{"compound": "LiPO2", "space_group": "P4mm, tetragonal", "method": "DFT-LDA", "mean electron mass [electron masses]": 0.56}
{"compound": "TiGeSi2O8", "space_group": "Immm, orthorhombic", "system": "biaxial ε_∥ = +1%, (100) plane", "method": "DFT-LDA", "mean electron mass [electron masses]": 1.02}
{"compound": "LiAlTi2O6", "space_group": "Pmm2, orthorhombic", "method": "LAK", "remark": "doubtful: the cells may differ in a second way, such as a distortion that only some of them made, so their differences needn't come from the stated change", "mean electron mass [electron masses]": 2.04}
{"compound": "AuCuBr2", "space_group": "P-4m2, tetragonal", "method": "PBE+D3(BJ)", "remark": "doubtful: the gap is so narrow that the bands may be inverted", "mean electron mass [electron masses]": 0.13}
{"compound": "Cs2ZrBr3I3", "space_group": "R3m, rhombohedral", "system": "biaxial ε_∥ = +1%, (0001) plane", "method": "GGA-PBEsol", "remark": "doubtful", "mean electron mass [electron masses]": 1.28}
{"compound": "PbSn3O4", "space_group": "Cm, monoclinic", "system": "pressure: 0.5 GPa", "method": "rev-vdW-DF2", "mean electron mass [electron masses]": 0.29}
{"compound": "half-Heusler HfPtSn", "method": "DFT-LDA", "mean electron mass [electron masses]": 0.75}
{"compound": "ordered Sc0.5Ga0.5N", "space_group": "P3m1, trigonal", "method": "SCAN", "mean electron mass [electron masses]": 0.22}